formula; system; method; remark; titanium 2p3/2 electron binding energy below the Fermi level after calibration against a single experimental peak [eV]
TiN(111), with a full layer of O in the places of the next N; "surface Ti atom (bonded to 6 N; 3.4 Å below the surface's top heavy atom; one of 12 alike)"; PBEsol ΔSCF on r²SCAN+rVV10 geometries; "its lab check passed, but had no case like this; an idealized termination; its calibration, in a metal, may not carry over"; 454.68
clean (001)-oriented C54 TiSi2 surface; "surface Ti atom (bonded to 7 Si, and to N of the adsorbate; level with the adsorbate-free surface's top heavy atom) beside intact adsorbed aniline, coverage 0.64 × 10¹⁴ cm⁻²"; PBEsol ΔSCF on r²SCAN+rVV10 geometries; "its lab check passed, but had no case like this; the thin slab distorts; the surface is metastable, as it has a lower form; its calibration, in a metal, may not carry over; a bond of the surface opens"; 453.88